{"formula": "Os2MgZn4Ga", "sg": "R-3m", "xc": "DFT (r2SCAN)", "remark": "doubtful: it includes the strain energy of another functional's geometry", "formation enthalpy [eV/atom]": 0.20}
{"formula": "tetragonal ordered ZnS0.5Se0.5", "sg": "No. 115", "case": "at 3 GPa", "xc": "DFT (PBE)", "density ρ [g/cm^3]": 4.798, "average nearest-neighbor distance [angstrom]": 2.365, "shortest Zn nearest-neighbor distance [angstrom]": 2.344}